DFT results

Within DFT (PBEsol), the (010) surface of K2AuAgO4 in Amm2 (8.6 Å film) is found to have a specific surface energy of 0.2 J/m2.
Within DFT (PBEsol), the (11-20) surface of TiAgIn in P63/mmc (9.3 Å film) is found to have a specific surface energy of 1.3 J/m2.
rhombohedral HgInPSe (11-20) in R3m (t_film = 8.4 Å) was studied in BEEF-vdW (remark: doubtful: it includes the strain energy of another functional's geometry), where its specific surface energy equals 0.4 J/m2.
cubic ZnInSn (1 1 0) in F-43m (t_film = 4.6 Å) was studied in hybrid DFT (HSE06) (remark: doubtful: it includes the strain energy of another functional's geometry), where its specific surface energy equals 0.5 J/m2.
Within hybrid DFT (HSE06), the (010) surface of Y6CuSe3S2 in C2/m (17.8 Å film) (remark: doubtful: it includes the strain energy of another functional's geometry) is found to have a specific surface energy of 1.0 J/m2.
Within DFT (r2SCAN), rhombohedral PdCu2Sn4 (10-11) in R-3m (t_film = 7.3 Å) is found to have a specific surface energy of 0.7 J/m2.
orthorhombic Ti3NSe (1 1 0) in Cmcm (t_film = 6.1 Å) was studied in mBEEF (remark: doubtful: it includes the strain energy of another functional's geometry), where its specific surface energy equals 1.5 J/m2.
The (100) surface of CoNi2Cu in I4/mmm (7.0 Å film) was studied in DFT-LDA, where its specific surface energy equals 3.0 J/m2.
tetragonal La2Y2Ge2O (1 0 0) in I4/mmm (t_film = 6.8 Å) was studied in MACE-MPA-0 (machine-learned potential), where its specific surface energy equals 0.9 J/m2.
tetragonal V4Fe5Ga (1 1 0) in P4/mmm (t_film = 6.0 Å) was studied in PET-OMat-S (machine-learned potential), where its specific surface energy equals 2.3 J/m2.
orthorhombic BaPd4B (0 0 1) in Pnma (t_film = 11.9 Å) was studied in SevenNet-0 (machine-learned potential), where its specific surface energy equals 0.7 J/m2.
Within DFT (PBEsol), hexagonal TiCoSn (10-10) in P63/mmc (t_film = 11.4 Å) is found to have a specific surface energy of 2.1 J/m2.
Within DFT (r2SCAN), the (100) surface of Ca2MgAsSb in Cmc21 (6.6 Å film) is found to have a specific surface energy of 0.9 J/m2.
Within r²SCAN+SOC, hexagonal Sc2HfZn6 (10-10) in P6/mmm (t_film = 19.3 Å) is found to have a specific surface energy of 1.6 J/m2.
Within DFT (PBEsol), the (10-10) surface of Mg3Y3Au2Cu in P-62m (19.6 Å film) is found to have a specific surface energy of 1.3 J/m2.
Within HISS, orthorhombic Nb2WMo3 (0 1 0) in Cmmm (t_film = 20.2 Å) (remark: doubtful: it includes the strain energy of another functional's geometry) is found to have a specific surface energy of 3.4 J/m2.
Within HISS, the (010) surface of Hf2TiMoN2 in Amm2 (11.2 Å film) (remark: doubtful: it includes the strain energy of another functional's geometry) is found to have a specific surface energy of 2.7 J/m2.
orthorhombic CsAuTe (0 0 1) in Pmma (t_film = 7.3 Å) was studied in DFT (PBEsol), where its specific surface energy equals 0.1 J/m2.
Within hybrid DFT (HSE06), tetragonal BaCuPS4 (1 0 0) in I-4 (t_film = 13.5 Å) is found to have a specific surface energy of 0.1 J/m2.
Within DFT (PBEsol), orthorhombic TiMoGe4 (1 1 0) in F222 (t_film = 6.4 Å) is found to have a specific surface energy of 1.4 J/m2.
Within PET-OMat-S (machine-learned potential), trigonal Ga3BN2P2 (11-20) in P3m1 (t_film = 8.3 Å) is found to have a specific surface energy of 0.4 J/m2.
rhombohedral RaWF6 (11-20) in R-3m (t_film = 7.6 Å) was studied in DFT (r2SCAN), where its specific surface energy equals 0.3 J/m2.
Within hybrid DFT (HSE06), the (11-20) surface of Mg2Cd2S3Te in P3m1 (8.4 Å film) is found to have a specific surface energy of 0.3 J/m2.
cubic PtSbSe (0 0 1) in P213 (t_film = 6.3 Å) was studied in DFT (PBEsol), where its specific surface energy equals 0.6 J/m2.